Calculated properties

| crystal | symmetry | case | theory | remark | surface energy σ [J/m2] | measured |
|---|---|---|---|---|---|---|
| Pd | Fm-3m | (111) surface, 15.7 Å film | RPBE | doubtful: it includes the strain energy of another functional's geometry | 1.1 | Pd (fcc, Fm-3m): mean surface energy 2.1 J/m² |
| palladium nickel silicide PdNiSi2 | Pmn21 | (100)-oriented surface, 5.1 Å slab | MACE-MPA-0 (machine-learned potential) | - | 1.5 | - |
| scandium aluminum nitride Sc2AlN3 | Cmcm | (001)-oriented surface, 8.7 Å slab | GGA-PBE | doubtful: it includes the strain energy of another functional's geometry | 0.9 | - |
| Al2PSb | R3m | (11-20)-oriented surface, 6.2 Å slab | PET-MAD-S 1.6+D3(BJ) (machine-learned potential) | - | 0.8 | - |
| 2H-Au | - | (10-10)-oriented surface, 10.1 Å slab | GGA-PBE | - | 0.7 | Au (fcc, Fm-3m): mean surface energy 1.4 J/m² |
| Ta-Nb-Al compound Ta2NbAl9 | C2/m | (100)-oriented surface, 13.6 Å slab | GGA-PBE | doubtful: it includes the strain energy of another functional's geometry | 1.7 | - |
| Rh-Cu-Al compound RhCuAl4 | I422 | (100)-oriented surface, 9.0 Å slab | GGA-PBE | doubtful: it includes the strain energy of another functional's geometry | 1.5 | - |
| rock-salt HfC | Fm-3m | (001)-oriented surface, 13.9 Å slab | PET-OMat-S (machine-learned potential) | - | 1.7 | HfC (phase not stated): mean surface energy 1.825 J/m² (1773 K, multiphase equilibrium) |
| GeSiO4 | Pmn21 | (100)-oriented surface, 4.1 Å slab | DFT-LDA | - | 2.7 | - |
| MgZn2Te3 | P3m1 | (11-20) surface, 6.5 Å film | GGA-PBEsol | - | 0.3 | - |
| 6H-ZnS | - | (10-10)-oriented surface, 10.8 Å slab | GGA-PBEsol | doubtful: it includes the strain energy of another functional's geometry | 0.9 | - |
| NiAs-type SnCu | - | (10-10)-oriented surface, 10.6 Å slab | GGA-PBE | doubtful: it includes the strain energy of another functional's geometry | 1.0 | - |
| Ag-Zn compound Ag3Zn | C2/m | (010)-oriented surface, 8.5 Å slab | GGA-PBE | doubtful: it includes the strain energy of another functional's geometry | 0.9 | - |
| bcc K | - | (111)-oriented surface, 21.2 Å slab | MACE-MPA-0 (machine-learned potential) | - | 0.1 | K (Im-3m): mean surface energy 0.12 J/m² |
| Ga3As2Sb | P3m1 | (11-20)-oriented surface, 4.1 Å slab | MACE-MPA-0 (machine-learned potential) | - | 0.4 | - |
| hafnium zirconium nitride HfZrN2 | P4/mmm | (110)-oriented surface, 9.0 Å slab | GGA-PBEsol | - | 1.7 | - |
| L10 NiCu | - | (101)-oriented surface, 6.0 Å slab | PET-MAD-S 1.6 (machine-learned potential) | - | 2.0 | - |
| manganese zinc sulfide Mn2ZnS3 | Immm | (001)-oriented surface, 16.0 Å slab | GGA-PBEsol | not the ground state | 0.8 | - |
| Zr-Pt-Ni compound Zr2PtNi | P21/m | (010)-oriented surface, 4.2 Å slab | MACE-MPA-0 (machine-learned potential) | - | 1.7 | - |
| TlBS3 | P21/c | (010)-oriented surface, 5.9 Å slab | r²SCAN | - | 0.1 | - |
| Al2CS | R-3m | (11-20)-oriented surface, 9.6 Å slab | GGA-PBEsol | doubtful: it includes the strain energy of another functional's geometry | 1.7 | - |
| low cristobalite (SiO2) | - | (001)-oriented surface, 8.7 Å slab | BKS (force field) | - | 3.1 | SiO2 (phase not stated): mean surface energy 0.287 J/m² (surface free energy in vacuo) |
| Fe-Co compound FeCo2 | P-3m1 | (0001)-oriented surface, 6.2 Å slab | GGA-PBE | - | 2.2 | - |
| TaWSi4 | Cmmm | (010) surface, 4.0 Å film | SevenNet-0 (machine-learned potential) | - | 1.4 | - |